Simulation summary

## (CH3)3CNH2* on dmpd-precovered Ru(0001) (1.3 dmpd/nm²), 1.59 nm² cell, dmpd: 2,4-dimethylpentadienyl
RPBE//rev-vdW-DF2 results
remark: the same calculation in rev-vdW-DF2 missed its lab check on clean surfaces; the clean surface's cell may differ in width
shift in adsorption energy vs. the clean surface (positive if weaker): 0.26 eV

## HCO(ads) on Rh(211) with an initial acetylacetonate coverage of 1.7 per nm², 1.78 nm² cell, acac: acetylacetonate
rev-vdW-DF2 results
remark: this method missed its lab check on clean surfaces; the clean surface's cell may differ in width
shift in adsorption energy vs. the clean surface (positive if weaker): -0.01 eV

## CH3CHOH adsorbed on Ir(111) precovered with 2.5 Me-amd per nm², 1.61 nm² cell, Me-amd: N,N'-dimethylacetamidinate
rev-vdW-DF2 results
remark: this method missed its lab check on clean surfaces; the clean surface's cell may differ in width
shift in adsorption energy vs. the clean surface (positive if weaker): 0.22 eV

## CH2OH adsorbed on Mo(110) precovered with 2.9 (CH3)3CN per nm², 1.75 nm² cell
rev-vdW-DF2 results
remark: this method missed its lab check on clean surfaces; the clean surface's cell may differ in width
shift in adsorption energy vs. the clean surface (positive if weaker): 0.27 eV